Calculated properties

| Compound | System | Method | Remark | Result |
|---|---|---|---|---|
| hydroxylated α-cristobalite SiO₂(101) (single silanols, 4.9 OH/nm²) | band of the O-H stretch of hydrogen-bonded OH bonded to Si (one mode per cell) at the reacting site before the step O-MoOCl3* + H → O-MoOCl2* + HCl (earlier: MoOCl4 binds at O-H and loses Cl as HCl), supercell cross-section 1.6 nm² | DFT (PBEsol) | not checked against measurements; rough, from few k-points | IR intensity per cell summed over both in-plane directions 1000 km/mol |
| fully passivated Si(100)-2×1 with one NH₂ on each dimer atom along one side of the row and one H on each along the other | band of the N-C stretch of CH2 bonded to C and N (mixed with the N-C stretch of CH3 bonded to N; the higher in wavenumber of 2 such; 3 modes per cell) at the reacting site after the step N-H* + Hf(NEtMe)4 → N-Hf(NEtMe)3* + HNEtMe, supercell cross-section 1.2 nm² | DFT (PBEsol) | not checked against measurements; the product may have lower forms | per-cell infrared absorption intensity for light polarized normal to the surface 14 km/mol |